DFT results

crystal & symmetry & case & method & remark & result \\
\hline
monoclinic O2Zr & - & strontium–carbon complex (Sr(Zr)–C(O)), charge +1, spin 1/2, on the O site with 3 Zr at a mean 2.09 Å, about C1 symmetry, nucleus: Zr with 7 O at 2.02 to 2.42 Å and 1 C at 2.77 Å, 2.77 Å from the atom with the most spin & r2SCAN on HSE06 geometries & this charge is never the stable one & quadrupole interaction constant eQV_zz/h for zirconium-91 -37.3 MHz; ∫(ρ↑ − ρ↓) dV over the atom's Voronoi cell 0.034 electrons \\
ordered Hf0.5Zr0.5O2 & Pc & titanium–nitrogen complex (Ti(Hf)–N(O)), polar orthorhombic phase, Hf and Zr in alternate (001) planes, charge 0, spin 1/2, on the O site with 2 Hf and 1 Zr at a mean 2.11 Å, about C1 symmetry, nucleus: Zr with 6 O at 2.02 to 2.27 Å and 1 N at 2.29 Å, 2.29 Å from the atom with the most spin & DD-PBE0 on HSE06 geometries & not checked against measurements; this charge is never the stable one & quadrupole interaction constant eQV_zz/h for zirconium-91 -25.8 MHz \\